Simulation summary

| formula | symmetry | functional | ΔHf [eV/atom] |
|---|---|---|---|
| Hf2W2AlC3 | P-3m1 | r²SCAN | -0.41 |
| Zn₅HgS₃Se₃ | P3m1, No. 156 | MACE-MPA-0 (machine-learned potential) | -0.64 |